Compound & Symmetry & Functional & Volume [Å³ per atom] \\
\hline
orthorhombic As$_2$Ba$_2$Bi & Cmmm & r2SCAN+rVV10 & 31.9 \\
LiPoO2Br & P21/m & DFT (r2SCAN) & 18.7 \\
Zr4RuPd & Cmmm & DFT (r2SCAN) & 19.5 \\
orthorhombic Al$_4$GaMg & Cmmm & DFT (r2SCAN) & 16.9 \\